{"formula": "vacancy-ordered double perovskite Cs2PtCl6", "case": "-0.8% uniaxial strain along [110]", "xc": "WC", "remark": "doubtful", "electron band mass [m_0]": 0.85}
{"formula": "TaNbI6Br2", "sg": "C2", "case": "-0.75% uniaxial strain along [010]", "xc": "r2SCAN+D3(BJ)", "volume [Å^3/atom]": 34.5}